Computed values

GaPdRhNi [F-43m] by revTPSS (remark: doubtful: it includes the strain energy of another functional's geometry) -> ΔEf -0.40 eV atom⁻¹
BiGaCo2Nb2 [I-42d] by r²SCAN0 -> calculated band gap 2.10 eV